Simulation summary

| Formula | Space group | experiment | Theory | Result |
|---|---|---|---|---|
| K3Zn2CoF9 | P-3m1 | - | HSE06 hybrid DFT | size of the largest magnetic moment inside any cobalt atomic sphere 2.65 μ_B |
| HgMo(SO4)2 | R-3 | - | HSE06 hybrid DFT | size of the largest magnetic moment inside any molybdenum atomic sphere 1.79 μ_B; size of the largest magnetic moment inside any mercury atomic sphere 0.44 μ_B |
| Sr2MnO4 | I4/mmm | ordered moment 2.42 μB (K2NiF4 type, for Mn, along c, neutron diffraction) | HSE06 hybrid DFT | size of the largest magnetic moment inside any manganese atomic sphere 2.58 μ_B |
| C5H5CuN3O5 | Pnma | - | HSE06 hybrid DFT | size of the largest magnetic moment inside any copper atomic sphere 0.74 μ_B |
| MnTiMoO6 | P4_2nm | - | HSE06 hybrid DFT | size of the largest magnetic moment inside any manganese atomic sphere 3.45 μ_B; size of the largest magnetic moment inside any molybdenum atomic sphere 0.51 μ_B |
| Ni3OF5 | P2_1 | - | HSE06 hybrid DFT | size of the largest magnetic moment inside any nickel atomic sphere 1.80 μ_B; size of the largest magnetic moment inside any oxygen atomic sphere 0.82 μ_B |
| Cu3SnBr2F6 | C2/m | - | HSE06 hybrid DFT | size of the largest magnetic moment inside any copper atomic sphere 0.84 μ_B |
| Li2FeI4 | P-42m | - | HSE06 hybrid DFT | size of the largest magnetic moment inside any iron atomic sphere 3.61 μ_B |